{"compound": "low quartz (silica)", "system": "vacancy-hydrogen pair (V_O–H_i), spin magnetic moments of 0 and 1 μB in charge states +3 and +2, respectively", "method": "DD-r2SCAN", "remark": "one charge is never the lowest (negative U); the pair isn't bound at some charges; an unsure charge correction; such values missed their lab check", "relaxation energy (charge +3, from the geometry of charge +2) [eV]": 2.20, "Huang Rhys factor (charge +3, from the geometry of charge +2)": 61, "effective phonon energy (charge +3, along the +3/+2 configuration coordinate) [meV]": 32, "relaxation energy (charge +2, from the geometry of charge +3) [eV]": 2.65, "Huang Rhys factor (charge +2, from the geometry of charge +3)": 58, "effective phonon energy (charge +2, along the +3/+2 configuration coordinate) [meV]": 42}
{"compound": "zinc oxide (ZnO)", "system": "arsenic substituting for oxygen (AsO), spin magnetic moments of 0 and 1 μB in charge states +3 and +2, respectively", "method": "DD-r2SCAN", "remark": "it has rearranged away from the named sites; the same atoms are lower as another defect; a lower electronic state was found; one charge is never the lowest (negative U); such values missed their lab check", "relaxation energy (charge +3, from the geometry of charge +2) [eV]": 1.92}
{"compound": "monoclinic ZrO2", "space_group": "P21/c", "system": "Cu on Zr's site, net spin 0 μB at charge -1 and 1 μB at charge -2", "method": "r2SCAN", "remark": "the spin is unsure; such values missed their lab check", "relaxation energy (charge -1, from the geometry of charge -2) [eV]": 0.87, "Huang Rhys factor (charge -1, from the geometry of charge -2)": 17, "effective phonon energy (charge -1, along the -1/-2 configuration coordinate) [meV]": 43, "relaxation energy (charge -2, from the geometry of charge -1) [eV]": 0.96, "Huang Rhys factor (charge -2, from the geometry of charge -1)": 20, "effective phonon energy (charge -2, along the -1/-2 configuration coordinate) [meV]": 42}
{"compound": "alpha-Al2O3", "space_group": "R-3c", "system": "F on O's site, net spin 1 μB at charge 0 and 0 μB at charge -1", "method": "DD-r2SCAN", "remark": "one charge is never the lowest (negative U); it has rearranged away from the named sites; such values missed their lab check", "relaxation energy (charge 0, from the geometry of charge -1) [eV]": 2.83, "relaxation energy (charge -1, from the geometry of charge 0) [eV]": 2.05}
{"compound": "β-Si3N4", "space_group": "P63/m", "system": "vacancy of Si next to interstitial H, net spin 0 μB at charge -1 and 1 μB at charge -2, in a metastable form at charge -1", "method": "DD-r2SCAN", "remark": "a lower electronic state was found; one charge is never the lowest (negative U); such values missed their lab check", "relaxation energy (charge -1, from the geometry of charge -2) [eV]": 0.42, "Huang Rhys factor (charge -1, from the geometry of charge -2)": 5.4, "effective phonon energy (charge -1, along the -1/-2 configuration coordinate) [meV]": 56, "relaxation energy (charge -2, from the geometry of charge -1) [eV]": 0.52, "Huang Rhys factor (charge -2, from the geometry of charge -1)": 6.0, "effective phonon energy (charge -2, along the -1/-2 configuration coordinate) [meV]": 70}
{"compound": "aluminum nitride (AlN)", "system": "beryllium-vacancy pair (BeAl–VN), spin magnetic moments of 0 and 1 μB in charge states +2 and +1, respectively", "method": "r2SCAN", "remark": "such values missed their lab check", "relaxation energy (charge +2, from the geometry of charge +1) [eV]": 1.20, "Huang Rhys factor (charge +2, from the geometry of charge +1)": 33, "effective phonon energy (charge +2, along the +2/+1 configuration coordinate) [meV]": 32, "relaxation energy (charge +1, from the geometry of charge +2) [eV]": 1.30, "Huang Rhys factor (charge +1, from the geometry of charge +2)": 33, "effective phonon energy (charge +1, along the +2/+1 configuration coordinate) [meV]": 35}
{"compound": "C", "space_group": "Fd-3m", "system": "Au on C's site, net spin 2 μB at charge +1 and 3 μB at charge 0", "method": "r2SCAN", "remark": "the spin is unsure; such values missed their lab check", "relaxation energy (charge +1, from the geometry of charge 0) [eV]": 0.15, "Huang Rhys factor (charge +1, from the geometry of charge 0)": 4.2, "effective phonon energy (charge +1, along the +1/0 configuration coordinate) [meV]": 35, "relaxation energy (charge 0, from the geometry of charge +1) [eV]": 0.15, "Huang Rhys factor (charge 0, from the geometry of charge +1)": 4.4, "effective phonon energy (charge 0, along the +1/0 configuration coordinate) [meV]": 34}
{"compound": "4H-silicon carbide", "space_group": "P6_3mc, hexagonal", "system": "phosphorus-vacancy pair (PSi–VC), C(k) and Si(k) sites, spin moment 1 μB in the +2 charge state and 0 μB in the +1 charge state, with the +1 state in a metastable geometry", "method": "HSE06", "remark": "such values missed their lab check", "relaxation energy (charge +2, from the geometry of charge +1) [eV]": 0.46, "Huang Rhys factor (charge +2, from the geometry of charge +1)": 8.8, "effective phonon energy (charge +2, along the +2/+1 configuration coordinate) [meV]": 45, "relaxation energy (charge +1, from the geometry of charge +2) [eV]": 0.45, "Huang Rhys factor (charge +1, from the geometry of charge +2)": 8.5, "effective phonon energy (charge +1, along the +2/+1 configuration coordinate) [meV]": 47}
{"compound": "zinc-blende CdTe", "space_group": "F-43m", "system": "Ag on Cd's site, net spin 1 μB at charge 0 and 0 μB at charge -1", "method": "DD-r2SCAN", "remark": "from an extrapolated curve; such values missed their lab check", "relaxation energy (charge 0, from the geometry of charge -1) [eV]": 0.07, "Huang Rhys factor (charge 0, from the geometry of charge -1)": 6.7}
{"compound": "ordered Hf0.5Zr0.5O2", "space_group": "Pc, monoclinic", "system": "tungsten-hydrogen pair (W_Hf–H_i), M_tot = 1 μ_B at q = 0, M_tot = 2 μ_B at q = -1, metastable state at q = -1", "method": "HSE06", "remark": "such values missed their lab check", "relaxation energy (charge 0, from the geometry of charge -1) [eV]": 1.56, "Huang Rhys factor (charge 0, from the geometry of charge -1)": 41, "effective phonon energy (charge 0, along the 0/-1 configuration coordinate) [meV]": 34, "relaxation energy (charge -1, from the geometry of charge 0) [eV]": 1.50, "Huang Rhys factor (charge -1, from the geometry of charge 0)": 59, "effective phonon energy (charge -1, along the 0/-1 configuration coordinate) [meV]": 22}
{"compound": "hexagonal boron nitride", "system": "nitrogen vacancy (VN), spin magnetic moments of 0 and 1 μB in charge states +1 and 0, respectively", "method": "DD-r2SCAN", "remark": "such values missed their lab check", "relaxation energy (charge +1, from the geometry of charge 0) [eV]": 1.08, "Huang Rhys factor (charge +1, from the geometry of charge 0)": 21, "effective phonon energy (charge +1, along the +1/0 configuration coordinate) [meV]": 47, "relaxation energy (charge 0, from the geometry of charge +1) [eV]": 0.69, "Huang Rhys factor (charge 0, from the geometry of charge +1)": 13, "effective phonon energy (charge 0, along the +1/0 configuration coordinate) [meV]": 44}
{"compound": "tetragonal strontium titanate", "space_group": "I4/mcm, tetragonal", "system": "nickel substituting for titanium (NiTi), spin magnetic moments of 1 and 2 μB in charge states -1 and -2, respectively", "method": "HISS", "remark": "one charge is never the lowest (negative U); a lower electronic state was found; depends on the cell's size; may include a distortion of the host itself; such values missed their lab check", "relaxation energy (charge -1, from the geometry of charge -2) [eV]": 1.25, "Huang Rhys factor (charge -1, from the geometry of charge -2)": 31, "effective phonon energy (charge -1, along the -1/-2 configuration coordinate) [meV]": 33, "relaxation energy (charge -2, from the geometry of charge -1) [eV]": 1.45, "Huang Rhys factor (charge -2, from the geometry of charge -1)": 34, "effective phonon energy (charge -2, along the -1/-2 configuration coordinate) [meV]": 38}
{"compound": "anatase TiO2", "space_group": "I41/amd", "system": "vanadium (V, which isn't a vacancy) on Ti's site, net spin 1 μB at charge 0 and 2 μB at charge -1", "method": "DD-r2SCAN", "remark": "such values missed their lab check", "relaxation energy (charge 0, from the geometry of charge -1) [eV]": 0.95, "Huang Rhys factor (charge 0, from the geometry of charge -1)": 16, "effective phonon energy (charge 0, along the 0/-1 configuration coordinate) [meV]": 53, "relaxation energy (charge -1, from the geometry of charge 0) [eV]": 0.98, "Huang Rhys factor (charge -1, from the geometry of charge 0)": 16, "effective phonon energy (charge -1, along the 0/-1 configuration coordinate) [meV]": 53}
{"compound": "β-gallium oxide", "space_group": "C2/m, monoclinic", "system": "bismuth substituting for gallium (BiGa), Ga site, CN = 6 (O), d_avg = 2.00 Å, M = 1 μB (q = +1), 0 μB (q = 0)", "method": "DD-r2SCAN", "remark": "such values missed their lab check", "relaxation energy (charge +1, from the geometry of charge 0) [eV]": 1.01, "Huang Rhys factor (charge +1, from the geometry of charge 0)": 20, "effective phonon energy (charge +1, along the +1/0 configuration coordinate) [meV]": 43, "relaxation energy (charge 0, from the geometry of charge +1) [eV]": 1.09, "Huang Rhys factor (charge 0, from the geometry of charge +1)": 22, "effective phonon energy (charge 0, along the +1/0 configuration coordinate) [meV]": 42}